DFT results

With r2SCAN molecular dynamics, we obtain for a recoil event initiated on the molybdenum sublattice of molybdenum(IV) sulfide (2H, bonded to 6 S, 150-atom periodic cell, 0 K, lattice optimised with r2SCAN+rVV10, four-index PKA direction [1 -0.71 -0.29 -0.73], 24° from the closest bond, path 1.0 Å from the S atom lying 2.2 Å ahead, ER = 20.6 eV (single run)) a number of vacant Mo sites left of 1, a number of vacant S sites left of 0.00, a number of atoms left out of place (interstitial, shifted or on another element's site) of 1, a number of atoms that took a like atom's site of 0.00 and a final distance of the struck atom from its site of 3.1 Å.